Computed values

compound; case; method; remark; result
hydrogen-passivated Si(100)-2×1 surface with one hydrogen atom on each dimer atom; "etch step (*Si)2(*SiH)SiH + F2(g) → (*Si)(*SiH)SiHF + *SiF (F2 breaking the Si-Si back bond; doped with P; P in place of a subsurface Si, two bonds from the site), A_cell = 1.18 nm²"; r2SCAN+rVV10; for very heavy doping, and the dopant's effect is uncertain by about 0.1 eV; "r(Si–F) of the shorter new bond in the product 1.61 Å; product Si-F bond length, longer of two newly formed bonds 1.63 Å"
amorphous Si3N4 with 4.3 NH2 and 4.3 NH per nm²; "etch step (*N)2SiF2 + HF(g) → (*N)SiF3 + *NH (HF breaking the Si-N back bond, with a neighbouring group of the surface as the proton's relay; once the site has reacted with 1 HF), at the Si that starts bonded to F at 1.59, F at 1.61, N at 1.73 and N at 1.75 Å, whose 1.73 Å bond breaks, 1.16 nm² cell"; r2SCAN+rVV10; "its edge-sharing tetrahedra may be unusually reactive; one patch of a glass that a learned potential made; one site of one small amorphous model; the surface is metastable, as it has a lower form"; "length of the new silicon–fluorine bond in the reaction product 1.58 Å; r(N–H) of the shorter new bond in the product 1.01 Å; product N-H bond length, longer of two newly formed bonds 1.02 Å"
amorphous Si₂N₂O surface with 1.7 NH₂/nm², 3.4 OH/nm² and 3.4 NH/nm²; "etch step (*NH)(*O)SiF2 + HF(g) → (*NH)SiF3 + *OH (HF breaking the Si-O back bond; once the site has reacted with 1 HF), at the Si initially bonded to F at 1.58 and 1.60 Å, O at 1.62 Å and N at 1.68 Å, breaking its 1.62 Å bond, 1.18 nm² cell"; r2SCAN+rVV10; "its edge-sharing tetrahedra may be unusually reactive; one patch of a glass that a learned potential made; one site of one small amorphous model; the surface is metastable, as it has a lower form"; "length of the new silicon–fluorine bond in the reaction product 1.63 Å; length of the new oxygen–hydrogen bond in the reaction product 0.97 Å"